First-principles data

WC run on tetragonal ZrV5C6 (#123), in the unit cell of ZrTi5C6 finished: density of states within about 0.4 eV of the Fermi level = 0.641 states/eV per atom
r²SCAN+SOC run on hexagonal TaWN2 (#174) finished: density of states within about 0.4 eV of the Fermi level = 0.426 states/eV per atom
r²SCAN run on monoclinic CaLa2Ni2 (#10) finished: density of states within about 0.4 eV of the Fermi level = 0.832 states/eV per atom
HSEsol run on orthorhombic Ti4Bi2Sb5As (#38) finished: density of states within about 0.4 eV of the Fermi level = 0.262 states/eV per atom
HSE run on fluorite-type lutetium dihydride finished: density of states within about 0.4 eV of the Fermi level = 0.160 states/eV per atom
MS1 run on orthorhombic FePdNi2B2 (#42) (remark: not the ground state) finished: density of states within about 0.4 eV of the Fermi level = 0.639 states/eV per atom, spin polarisation near the Fermi level = -24.66 %, largest spin moment on one atom = 2.516 μB
HISS run on tetragonal La3Cd2 (#139) finished: density of states within about 0.4 eV of the Fermi level = 0.962 states/eV per atom
r²SCAN+D3(BJ)-ATM run on VSi5C6 (P3m1) finished: density of states within about 0.4 eV of the Fermi level = 0.129 states/eV per atom, spin polarisation near the Fermi level = 57.82 %, largest spin moment on one atom = 0.773 μB
r²SCAN+SOC run on orthorhombic PdCd3 (#69) finished: density of states within about 0.4 eV of the Fermi level = 0.283 states/eV per atom
HSE run on tetragonal Zr2MnRh (#123) finished: density of states within about 0.4 eV of the Fermi level = 0.262 states/eV per atom
AM05 run on orthorhombic Hf8TeSeS2 (#44) finished: density of states within about 0.4 eV of the Fermi level = 0.447 states/eV per atom
DFT-LDA run on monoclinic In5GaAs2Bi4 (#5), in the unit cell of In5GaAs2Sb4 finished: density of states within about 0.4 eV of the Fermi level = 0.077 states/eV per atom